DFT results

When a freestanding sheet of B2PN is calculated with HSE, the conduction band minimum below the vacuum level is 2.78 eV. We ran HSE06@PBE on the (11-20) surface of CuPt-ordered GaP0.5As0.5 (R3m, No. 160) (7.8 Å thin film) and found that its conduction band minimum below the vacuum level is 3.74 eV. We ran GGA-PBEsol on the (100) surface of orthorhombic In3P2As (Imm2, No. 44) (8.4 Å thin film) and found that its conduction band minimum below the vacuum level is 4.00 eV. When a freestanding sheet of SbAsO4 is calculated with PBEsol+D3, the conduction band minimum below the vacuum level is 2.95 eV. When a freestanding sheet of monoclinic SnSSe (C2/m, No. 12) (number of layers: 2) is calculated with r2SCAN+rVV10, the conduction band minimum below the vacuum level is 5.29 eV. When a freestanding sheet of rhombohedral ordered InSe0.5S0.5 (R3m, No. 160) (1 layer thick) is calculated with HSE (remark: doubtful), the conduction band minimum below the vacuum level is 4.19 eV. We ran RPBE+D3 on a freestanding sheet of skippenite (Bi2Se2Te) (number of layers: 3) and found that its conduction band minimum below the vacuum level is 4.82 eV. We ran GGA-PBE on the (11-20) surface of rhombohedral ordered Cd0.5Zn0.5Se0.25Te0.75 (R3m, No. 160) (8.9 Å thin film) and found that its conduction band minimum below the vacuum level is 3.94 eV. When the (001) surface of CsI3 (Pnma) (15.7 Å film) is calculated with SCAN, the conduction band minimum below the vacuum level is 4.18 eV. When a sheet of Ge2SSe (P21/m) (3 layers) is calculated with rev-vdW-DF2, the conduction band minimum below the vacuum level is 3.79 eV. When the (110) surface of CsCl-type RbBr (Pm-3m) (14.4 Å film) is calculated with PBE+D3, the conduction band minimum below the vacuum level is 1.53 eV. We ran MS2 on the (010) surface of In3Al2NAs4 (R3m) (8.1 Å film) and found that its conduction band minimum below the vacuum level is 4.36 eV. When the (100) surface of orthorhombic ordered Hg0.8Zn0.2Te (Imm2, No. 44) (4.5 Å thin film) is calculated with GGA-PBE, the conduction band minimum below the vacuum level is 3.43 eV. When a freestanding sheet of hexagonal BN (P-6m2, No. 187) (1 layer thick) is calculated with DFT-LDA, the conduction band minimum below the vacuum level is 1.48 eV. Measurements on BN (cubic, F-43m) find an electron affinity of -0.3 eV. We ran r²SCAN on the (11-20) surface of rhombohedral ordered Mg0.5Zn0.5O (R3m, No. 160) (8.1 Å thin film) and found that its conduction band minimum below the vacuum level is 3.24 eV. We ran GGA-PBE on the (001) surface of rock-salt TlBr (Fm-3m) (6.8 Å film) and found that its conduction band minimum below the vacuum level is 2.46 eV. We ran GGA-PBEsol on the (0001) surface of Li2MnO2 (P-3m1) (10.5 Å film) (remark: doubtful) and found that its conduction band minimum below the vacuum level is 1.58 eV. When the (101) surface of α-cristobalite-like CO2 (9.9 Å thin film) is calculated with HSE03, the conduction band minimum below the vacuum level is 4.24 eV. We ran HSE on the (11-20) surface of LiNbO3-type LiTaO3 (10.3 Å thin film) and found that its conduction band minimum below the vacuum level is 2.93 eV. When the (100) surface of SnGeO4 (Cmmm) (12.9 Å film) is calculated with GGA-PBEsol, the conduction band minimum below the vacuum level is 7.20 eV. When the (0001) surface of GaAlO3 (R-3) (13.3 Å film) is calculated with GGA-PBE, the conduction band minimum below the vacuum level is 2.77 eV. We ran GGA-PBEsol on the (110) surface of CdTe (11.5 Å thin film) and found that its conduction band minimum below the vacuum level is 3.94 eV. Experimentally, CdTe (cubic, F-43m) has an electron affinity of 4.4 eV. We ran DFT-LDA on a sheet of Sn2S3Se (Cm) (1 layer) (remark: doubtful) and found that its conduction band minimum below the vacuum level is 5.64 eV. We ran PBE+D3(BJ) on the (001) surface of stishovite (SiO2) (P42/mnm, No. 136) (6.7 Å thin film) and found that its conduction band minimum below the vacuum level is 4.45 eV. Experimentally, SiO2 (phase not stated) has an electron affinity of 0.9 eV. We ran GGA-PBEsol on a freestanding sheet of orthorhombic InI (Cmcm, No. 63) (number of layers: 3) and found that its conduction band minimum below the vacuum level is 3.33 eV. When the (11-20) surface of rhombohedral AsP (R3m, No. 160) (9.1 Å thin film) is calculated with revTPSS, the conduction band minimum below the vacuum level is 4.75 eV. When a freestanding sheet of monoclinic W2MoS6 (Cm, No. 8) (1 layer thick) is calculated with AM05, the conduction band minimum below the vacuum level is 4.18 eV. When the (010) surface of RuAs4 (P21/c) (7.6 Å film) is calculated with HSE, the conduction band minimum below the vacuum level is 4.64 eV. When a freestanding sheet of ZnSnBr6 is calculated with HSE06@PBE, the conduction band minimum below the vacuum level is 4.69 eV. When the (001) surface of NaSbO2 (C2/c) (4.4 Å film) is calculated with r²SCAN, the conduction band minimum below the vacuum level is 2.13 eV. When the (10-10) surface of NiAs-type MgTe (P63/mmc, No. 194) (18.3 Å thin film) is calculated with HSEsol, the conduction band minimum below the vacuum level is 4.36 eV. When the (11-20) surface of α-AgGaO2 (7.5 Å thin film) is calculated with DFT-LDA, the conduction band minimum below the vacuum level is 4.99 eV.